First-principles data

antifluorite PtK2Cl6 (Fm-3m, cubic) was studied in r2SCAN+rVV10, where its electron density of states mass equals 1.3 m_e, its effective density of conduction states at 300 K equals 3.8e+19 per cm³, its distance to the next conduction band equals 0.95 eV, its hole mass equals 2.5 m_e, its hole density of states mass equals 12 m_e and its effective density of valence states at 300 K equals 1.1e+21 per cm³.

sodium manganese indium chloride (NaMnInCl6) (P4_2nm, tetragonal) was studied in r2SCAN+U+rVV10, where its electron density of states mass equals 0.62 m_e, its effective density of conduction states at 300 K equals 1.2e+19 per cm³, its distance to the next conduction band of its spin equals 0.18 eV, its hole mass equals 31 m_e, its hole density of states mass equals 17 m_e and its effective density of valence states at 300 K equals 1.7e+21 per cm³.

Within r2SCAN+U, MnTaO3F (P-1) is found to have an electron density of states mass of 4.8 m_e, an effective density of conduction states at 300 K of 2.6e+20 per cm³, a distance to the next conduction band of its spin of 0.10 eV, a hole mass of 7.7 m_e, a hole density of states mass of 8.1 m_e and an effective density of valence states at 300 K of 5.8e+20 per cm³.

Within r2SCAN+U, FeTlTeO6 (P-31c, trigonal) is found to have an electron density of states mass of 0.25 m_e, an effective density of conduction states at 300 K of 3.2e+18 per cm³, a distance to the next conduction band of its spin of 1.59 eV, a hole mass of 6.9 m_e, a hole density of states mass of 12 m_e and an effective density of valence states at 300 K of 1.1e+21 per cm³.

Within r2SCAN+rVV10, AcTeCl (P4/nmm) is found to have an electron density of states mass of 0.41 m_e, an effective density of conduction states at 300 K of 6.6e+18 per cm³, a distance to the next conduction band of 1.34 eV, a hole mass of 1.1 m_e, a hole density of states mass of 1.5 m_e and an effective density of valence states at 300 K of 4.8e+19 per cm³.

Within r²SCAN, SrRhAtO6 (P312) is found to have an electron density of states mass of 2.4 m_e, an effective density of conduction states at 300 K of 9.1e+19 per cm³, a distance to the next conduction band of 2.22 eV, a hole mass of 3.3 m_e, a hole density of states mass of 7.0 m_e and an effective density of valence states at 300 K of 4.6e+20 per cm³.

Within r2SCAN+U, TbFeO3 (Pnma) is found to have an electron density of states mass of 3.3 m_e, an effective density of conduction states at 300 K of 1.5e+20 per cm³, a distance to the next conduction band of its spin of 0.01 eV, a hole mass of 2.5 m_e, a hole density of states mass of 2.8 m_e and an effective density of valence states at 300 K of 1.2e+20 per cm³.

mercury cadmium zinc telluride (Hg2Cd2ZnTe5) (I-4m2, tetragonal) was studied in r2SCAN+rVV10, where its electron density of states mass equals 0.051 m_e, its effective density of conduction states at 300 K equals 2.9e+17 per cm³, its distance to the next conduction band equals 1.60 eV, its hole mass equals 0.49 m_e, its hole density of states mass equals 1.1 m_e and its effective density of valence states at 300 K equals 2.7e+19 per cm³.